Calculated properties

## Na on W's site in amorphous WSi2, mean over sites
RPBE on r2SCAN geometries results
remark: not checked against measurements; a learned potential made the glass; the glass settled further at some sites
energy of substitution with Na and W chemical potentials taken from the bulk elements: 2.08 eV